Simulation summary

We ran r²SCAN on a neutral Cl-on-Co antisite in a sheet of CoCl3 (32-atom cell) and found that its electron affinity is 6.47 eV.
We ran HSE on a neutral vacancy on the phosphorus sublattice (V(P)) (5-fold site) in Cu4 La3 O2 P4 (I4/mmm) (pure-element reservoirs, 26-atom supercell) (remark: doubtful: it includes the strain energy of another functional's geometry) and found that its defect formation energy is 1.26 eV.
We ran r2SCAN+D4+SOC on the (010) surface of BaZnGa (Pnma) (9.7 Å film) and found that its density of states within about 0.2 eV of the Fermi level is 0.454 states/eV per atom.
We ran HSE on bismuth at the germanium position (Bi(Ge)) in C38-type manganese aluminum germanide (site fraction 1/8) and found that its density of states within about 0.4 eV of the Fermi level is 0.308 states/eV per atom, its spin polarisation near the Fermi level is -16.28 %, its net spin moment of the cell is 29.73 μB and its largest spin moment on one atom is 3.992 μB.
We ran GGA-PBEsol on copper at the zinc position (Cu(Zn)) in a sheet of zinc indium selenide (ZnIn2Se4) (site fraction 1/4) and found that its substitution energy is 1.41 eV.
When Al12 Sr1 (I4/mmm) is calculated with HSE, the density of states within about 0.4 eV of the Fermi level is 0.367 states/eV per atom.
We ran BEEF-vdW on neutral copper at an interstitial site (Cu(i)) in O2 Rb1 Sb1 (C2/c) (32-atom supercell) and found that its net spin moment of the cell is 1 μB and its largest spin moment on one atom is 0.125 μB.
We ran GGA-PBEsol on the (10-10) Nb1 Ni2 surface (P6_3/mmc) (t_film = 8.2 Å) and found that its density of states within about 0.2 eV of the Fermi level is 1.353 states/eV per atom.
When a (110) slab of Cd1 Li2 Sb1 (~7 Å thick) is calculated with GGA-PBEsol, the work function is 3.91 eV.
When Rb5Cl4I (I4/mmm) is calculated with PET-OMat-S (machine-learned potential), the shear modulus (Hill average) is 6.63 GPa, the Young's modulus (Hill average) is 16.85 GPa, the elastic constant C11 is 20.64 GPa, the elastic constant C12 is 11.47 GPa, the elastic constant C13 is 4.53 GPa and the elastic constant C33 is 27.90 GPa.
We ran GGA-PBEsol on the (110) Mo10 Ta1 surface (C2/m) (t_film = 8.3 Å) and found that its surface energy is 3.45 J/m2.
We ran BLYP on the (010) surface of TiWB2 (Pmc21) (4.5 Å film) (remark: doubtful: it includes the strain energy of another functional's geometry) and found that its surface energy is 2.92 J/m2.
We ran mBJ on a neutral nickel-on-titanium antisite (Ni(Ti)) in Hf1 Ni4 Si4 Ti3 (P-43m) (24-atom supercell) (remark: doubtful: the moment doesn't fit the electron count, so bands are partly filled on this k-mesh) and found that its net spin moment of the cell is 3.392 μB and its largest spin moment on one atom is 1.100 μB.
We ran GGA-PBEsol on N2 Se1 Zr2 (P6_3/mmc) and found that its volume is 14.9 Å³/atom.
We ran PET-OMAD-S+D3(BJ) (machine-learned potential) on Cl4 Cs1 Cu2 Tl1 (I222) (remark: doubtful: it relaxed to a cell whose proportions differ from the given one's by over 8%) and found that its lowest optical phonon at the zone centre (negative if imaginary) is 18.87 cm⁻¹.
When the (11-20) Al1 As1 Ga1 Sb1 surface (R3m) (t_film = 6.3 Å) is calculated with HSE, the calculated band gap is 0.73 eV.